Calculations on the (001) surface of alpha-Sn [Fd-3m] (9.8 Å film, hydrogen-capped) with PBEsol+D3 yield an electron affinity of 4.2 eV.

With DFT (PBE), we obtain for neutral interstitial P in GaP [C2/m] (biaxially strained by -1% in the (11-20) plane, cell of 36 atoms) (remark: doubtful) a total magnetic moment per cell of 0.482 μ_B and a largest local magnetic moment (spin contribution) of 0.147 μ_B.

With r2SCAN meta-GGA, we obtain for MgZnSnO4 [Pmc21] (remark: doubtful: it includes the strain energy of another functional's geometry) an energy of mixing ΔE_mix (reference states: Mg₂SnO₄ and Zn₂SnO₄, both in space group Pbam) of 9.762 meV per atom.

With DFT (PBE), we obtain for a neutral vacant Hf site (6-fold site) in Hf₃N₈Zr₃ [Imm2] (supercell of 28 atoms) an avg. 1NN radial relaxation around the defect (+ outward, − inward) of 0.231 Å and a max. displacement of host atoms of 0.241 Å.

Calculations on Cd₂MgS₃ [Pmn2₁] with WC (remark: doubtful: it includes the strain energy of another functional's geometry) yield an E_f of -0.9 eV per atom.

With DFT-LDA, we obtain for CrSi₄W (100) [Cmmm] (8.9 Å thick film) (remark: doubtful) an average DOS within approximately ±0.2 eV of the Fermi level of 0.629 states/eV per atom.

Calculations on a substitutional N impurity at the O site (site 2 of 3) in GeO₈Si₃ [C2/m] (12.5% N doping) with DFT-LDA yield a total magnetic moment per cell of 0.991 μ_B and a largest local magnetic moment (spin contribution) of 0.544 μ_B.

Calculations on a neutral vacant C site (site 1 of 3) in C₃Ta₄ [R3m] (28-atom supercell, C-rich conditions) with DFT (PBE) yield a defect formation enthalpy ΔHf of 2.0 eV.

Calculations on AlBNP (11-20) [P3m1] (7.9 Å thick film) with DFT (PBE) yield a calculated direct gap Eg,dir of 1.708 eV.

With DFT (PBEsol), we obtain for neutral W on the Mo site (site 2 of 3) in Mo₃S₄Te₄W [P3m1] (relative to the pure elements, supercell of 36 atoms) (remark: doubtful: it includes the strain energy of another functional's geometry) a defect formation enthalpy ΔHf of 0.2 eV.

Calculations on a 2D form of BiCdClO₂ [P2₁/m] (1-layer slab) with PBE+D3(BJ) yield a cleaving energy of 0.8 J/m2.

With PW91, we obtain for a substitutional I impurity at the Se site in pyrite-type Se₂Zn (site fraction 1/16) a total magnetic moment per cell of 1 μ_B and a largest local magnetic moment (spin contribution) of 0.472 μ_B.

Calculations on Co₃Pd₂ (110) [I4/mmm] (3.7 Å thick film) with DFT (PBE) yield an average DOS within approximately ±0.2 eV of the Fermi level of 1.235 states/eV per atom, a spin polarization near the Fermi level of -78.68 % and a largest local magnetic moment (spin contribution) of 2.044 μ_B.

With HSE06 hybrid DFT, we obtain for Ga substituting for Si (site 1 of 5) in SnSi5C6 [P3m1] (1 in 15) a calculated width of the largest electronic gap close to EF of 1.725 eV and a calculated electronic gap between occupied and empty levels of 0.000 eV.

Calculations on CdHgS₄Zn₂ [P-42m] with DFT (PBEsol) yield an E_f of -0.6 eV per atom.

With PET-OMat-S (machine-learned potential), we obtain for B32 LiZn (111) (10.7 Å thick film) a γ_surf of 0.7 J/m2.